Simulation summary

Hg27AsS26 (F-43m); HSEsol; net magnetization 0.00 Bohr magnetons per atom
TiPdSi (Pnma); r²SCAN; crystal density 6.87 g/cm^3; ΔE vs. competing phases -93 meV per atom; energy of cohesion 5.35 eV atom⁻¹; N(EF) 0.13 per eV per atom
Al₃Pr₄Si (#25); r²SCAN (remark: 4f levels left out); computed band gap 0.00 eV
TiSr₂O₄ (#55); r²SCAN; crystal density 4.94 g/cm^3; ΔE vs. competing phases 153 meV per atom; energy of cohesion 5.99 eV atom⁻¹; vs lab value: TiSr2O4 (I4/mmm): density = 4.7 g/cm³
In₂₄Sc₇YS₄₈ (#146); r²SCANh; computed band-gap energy (incl. SOC) 2.45 eV; crystal density 4.43 g/cm^3; ΔE vs. competing phases 43 meV per atom
AlRh₆Mn₅ (#65); r²SCAN; enthalpy of formation -0.56 eV atom⁻¹
CaYBiS4 (P2/m); r²SCAN+rVV10; enthalpy of formation -1.69 eV atom⁻¹
Ag2Ga2Te3S (C2), Pd on Ga's site; the study of a defect (r²SCAN+rVV10, against HSE06's band edges); defect formation energy for a midgap Fermi level, minimized over the allowed atomic chemical potentials 1.59 eV; mid-gap defect formation energy minimised over sites and allowed chemical potentials 1.59 eV
Be₁₂W (110) surface (#139); r²SCAN; vacuum work function 4.87 eV
RuCuGa2 (Cmme), (110) surface; RPBE; H adsorption energy (RPBE) -0.278 eV
ScPr₈Cs₂₄Sb₁₅O₄₈ (#156); r²SCAN; crystal density 5.14 g/cm^3; ΔE vs. competing phases 25 meV per atom
LiVO(AsO4) (Pnma); r²SCAN+U; shear modulus G 49 GPa; E-modulus 126 GPa
Mo₃Nd₂O₁₂ (#60); HSE06 (remark: 4f levels left out); computed band gap 5.47 eV
Al₈Cu₄Ag₃CsTe₁₆ (112) surface (#82); r²SCAN; E_surf 0.19 J/m^2
CoScSi (101) surface (#62); r²SCAN (remark: on (101), with the saddle 0.49 eV below the gas); ΔE‡_diss from NH₃(g) (r²SCAN) 0.00 eV
Mg15Hf48CrN16 (Fmm2); r²SCAN; enthalpy of formation -0.74 eV atom⁻¹